Simulation summary

## Y5Cu2Bi (I4/mcm, tetragonal)
r²SCAN results
density of electronic states at εF: 0.95 per eV per atom

## YbB2C (P42/mbc)
r²SCAN results
density of electronic states at εF: 0.40 per eV per atom

## ScZrFeCo (F-43m)
r²SCAN results
density of electronic states at εF: 0.33 per eV per atom

## NiAuS2 (P63/mmc, hexagonal)
r²SCAN results
density of electronic states at εF: 0.38 per eV per atom